{"formula": "SiB4As3", "sg": "I-42m", "case": "spin-orbit: if heavy", "xc": "phonons alone in r2SCAN, at 300 K", "intrinsic (phonon-limited) resistivity ρ_e-ph at T = 300 K (r²SCAN plus SOC correction, if any) [micro-ohm cm]": 12.35, "conduction-electron mean free path at 300 K calculated with r2SCAN plus any correction for spin-orbit interaction [nm]": 15.0}
{"formula": "Pt5Zn4Ga", "sg": "Cmmm", "case": "spin-orbit: if heavy", "xc": "the Boltzmann equation for a metal (on r2SCAN's electron-phonon coupling, with PBEsol's spin-orbit correction)", "intrinsic (phonon-limited) resistivity ρ_e-ph at T = 300 K (r²SCAN plus SOC correction, if any) [micro-ohm cm]": 5.25, "minimum eigenvalue of the electron-phonon resistivity tensor ρ_e-ph at 300 K [micro-ohm cm]": 3.71, "electrical resistivity anisotropy ratio (max/min)": 1.80, "conduction-electron mean free path at 300 K calculated with r2SCAN plus any correction for spin-orbit interaction [nm]": 28.3, "r2SCAN Drude scattering time τ of electrons at 300 K, including any SOC correction [fs]": 22.0, "ρ(300 K) for 8 nm × 8 nm wire (r2SCAN, SOC-corrected where applicable) [micro-ohm cm]": 12.4}
{"formula": "Mg8GeSb", "sg": "P4mm", "case": "spin-orbit: if heavy", "xc": "the Boltzmann equation for a metal (on r2SCAN's electron-phonon coupling, with PBEsol's spin-orbit correction)", "intrinsic (phonon-limited) resistivity ρ_e-ph at T = 300 K (r²SCAN plus SOC correction, if any) [micro-ohm cm]": 12.41, "minimum eigenvalue of the electron-phonon resistivity tensor ρ_e-ph at 300 K [micro-ohm cm]": 9.29, "electrical resistivity anisotropy ratio (max/min)": 4.07, "conduction-electron mean free path at 300 K calculated with r2SCAN plus any correction for spin-orbit interaction [nm]": 18.5, "r2SCAN Drude scattering time τ of electrons at 300 K, including any SOC correction [fs]": 20.2, "ρ(300 K) for 8 nm × 8 nm wire (r2SCAN, SOC-corrected where applicable) [micro-ohm cm]": 24.1}
{"formula": "Sc3SbTe2", "sg": "Cmcm", "case": "spin-orbit: if heavy", "xc": "the Boltzmann equation for a metal (on r2SCAN's electron-phonon coupling, with PBEsol's spin-orbit correction)", "intrinsic (phonon-limited) resistivity ρ_e-ph at T = 300 K (r²SCAN plus SOC correction, if any) [micro-ohm cm]": 25.55, "minimum eigenvalue of the electron-phonon resistivity tensor ρ_e-ph at 300 K [micro-ohm cm]": 18.08, "electrical resistivity anisotropy ratio (max/min)": 1.79, "conduction-electron mean free path at 300 K calculated with r2SCAN plus any correction for spin-orbit interaction [nm]": 8.8, "r2SCAN Drude scattering time τ of electrons at 300 K, including any SOC correction [fs]": 19.0, "ρ(300 K) for 8 nm × 8 nm wire (r2SCAN, SOC-corrected where applicable) [micro-ohm cm]": 33.4}
{"formula": "MgMo2N3", "sg": "P63/mmc", "case": "spin-orbit: if heavy", "xc": "phonons alone in r2SCAN, at 300 K", "intrinsic (phonon-limited) resistivity ρ_e-ph at T = 300 K (r²SCAN plus SOC correction, if any) [micro-ohm cm]": 28.34, "conduction-electron mean free path at 300 K calculated with r2SCAN plus any correction for spin-orbit interaction [nm]": 6.8}
{"formula": "KSc2Te3", "sg": "P-3m1", "case": "spin-orbit: if heavy", "xc": "the Boltzmann equation for a metal (on r2SCAN's electron-phonon coupling, with PBEsol's spin-orbit correction)", "intrinsic (phonon-limited) resistivity ρ_e-ph at T = 300 K (r²SCAN plus SOC correction, if any) [micro-ohm cm]": 76.38, "minimum eigenvalue of the electron-phonon resistivity tensor ρ_e-ph at 300 K [micro-ohm cm]": 52.45, "electrical resistivity anisotropy ratio (max/min)": 16.68, "conduction-electron mean free path at 300 K calculated with r2SCAN plus any correction for spin-orbit interaction [nm]": 4.7, "r2SCAN Drude scattering time τ of electrons at 300 K, including any SOC correction [fs]": 10.5, "ρ(300 K) for 8 nm × 8 nm wire (r2SCAN, SOC-corrected where applicable) [micro-ohm cm]": 72.0}
{"formula": "ScZrRu2", "sg": "Fm-3m", "case": "spin-orbit: if heavy", "xc": "phonons alone in r2SCAN, at 300 K", "intrinsic (phonon-limited) resistivity ρ_e-ph at T = 300 K (r²SCAN plus SOC correction, if any) [micro-ohm cm]": 4.33, "conduction-electron mean free path at 300 K calculated with r2SCAN plus any correction for spin-orbit interaction [nm]": 27.9}
{"formula": "Cu2ZnGaTe4", "sg": "I-42m", "case": "spin-orbit: if heavy", "xc": "the Boltzmann equation for a metal (on r2SCAN's electron-phonon coupling, with PBEsol's spin-orbit correction)", "intrinsic (phonon-limited) resistivity ρ_e-ph at T = 300 K (r²SCAN plus SOC correction, if any) [micro-ohm cm]": 37.68, "r2SCAN electron-phonon resistivity at 300 K in the lowest-resistivity direction, including any SOC correction [micro-ohm cm]": 36.16, "maximum-to-minimum directional resistivity ratio from r2SCAN with any spin-orbit coupling correction": 1.14, "conduction-electron mean free path at 300 K calculated with r2SCAN plus any correction for spin-orbit interaction [nm]": 8.7, "Drude transport lifetime τ_tr at T = 300 K [fs]": 16.9, "ρ(300 K) for 8 nm × 8 nm wire (r2SCAN, SOC-corrected where applicable) [micro-ohm cm]": 59.2}